First-principles data

1. 4H-carborundum, vanadium replacing Si complexed with a vacancy on the Si sublattice, 4H polytype, charge -1, spin 1, on the hexagonal site of Si and the quasi-cubic site of Si, about Cs symmetry, nucleus: V with 4 C at 1.77 to 2.01 Å, part of the defect, 3.1 Å from the atom with the most spin: HSE06 Voronoi atomic spin population ρ -0.115 electrons, s-orbital spin population in the atom's PAW sphere -0.001 electrons, atomic d spin population ρd (PAW sphere) -0.115 electrons
2. wurtzite gallium(III) nitride, Ca replacing Ga complexed with Sn replacing Ga, charge +1, spin 1/2, about C1 symmetry, nucleus: Ga with 4 N at 1.93 to 1.95 Å, 4.65 Å from the atom with the most spin: DD-PBE0 on HSE06 geometries Voronoi atomic spin population ρ 0.004 electrons
3. HfZrO4 (hafnium zirconate) [Pc], N replacing O complexed with Ta replacing Hf, polar orthorhombic phase, Hf and Zr in alternate (001) planes, charge +1, spin 1/2, on the O site with 2 Hf and 1 Zr at a mean 2.11 Å, about C1 symmetry, nucleus: Ta with 1 N at 2.00 Å and 6 O at 2.01 to 2.17 Å, part of the defect, 2.0 Å from the atom with the most spin: DD-PBE0 on HSE06 geometries (remark: this charge is never the stable one) Voronoi atomic spin population ρ -0.011 electrons
4. hafnon (hafnium orthosilicate), P replacing Si complexed with Ti replacing Hf, charge -2, spin 1/2, about C1 symmetry, nucleus: P with 3 O at 1.56 to 1.59 Å and 1 Si at 2.30 Å, part of the defect, 2.95 Å from the atom with the most spin: DD-PBE0 on HSE06 geometries Voronoi atomic spin population ρ 0.000 electrons
5. diamond cubic elemental silicon [Fd-3m], Te on a lattice site complexed with Zn on a lattice site, charge +1, spin 1/2, about Cs symmetry, nucleus: Zn with 3 Si at 2.32 to 2.39 Å and 1 Te at 2.69 Å, part of the defect, 2.39 Å from the atom with the most spin: r2SCAN on HSE06 geometries (remark: probably depends on the cell's size) Voronoi atomic spin population ρ 0.087 electrons
6. monoclinic hafnium dioxide [P21/c], Sr replacing Hf complexed with Ta replacing Hf, charge -2, spin 1/2, about C1 symmetry, nucleus: Hf with 7 O at 2.07 to 2.26 Å, 3.41 Å from the atom with the most spin: DD-PBE0 on HSE06 geometries Voronoi atomic spin population ρ 0.010 electrons
7. wurtzite aluminium nitride, Ga replacing Al complexed with Ti replacing Al, charge 0, spin 1/2, about C1 symmetry, nucleus: Ga with 4 N at 1.93 to 1.96 Å, part of the defect, 3.19 Å from the atom with the most spin: r2SCAN on HSE06 geometries Voronoi atomic spin population ρ 0.011 electrons
8. monoclinic zirconium oxide, Cl replacing O complexed with Ta replacing Zr, charge -1, spin 1/2, on the O site with 3 Zr at a mean 2.09 Å, about C1 symmetry, nucleus: Zr with 7 O at 2.07 to 2.30 Å, 3.39 Å from the atom with the most spin: r2SCAN on HSE06 geometries (remark: this charge is never the stable one) Voronoi atomic spin population ρ 0.005 electrons